Computed values

crystal  case  functional  remark  mean ICOHP per H-C bond, added H with 1 C neighbors [eV]  mean ICOBI per H–C bond, added H with 1 C neighbours
4H-SiC(000-1), with one H on each top C atom, after adsorbing 6.1 HF per nm²  0.98 nm² cell  r²SCAN+rVV10  a rebuilt layer, which a real surface needn't reach; from a provisional projection; on the hexagonally stacked one of this polytype's two terraces  -9.11  0.91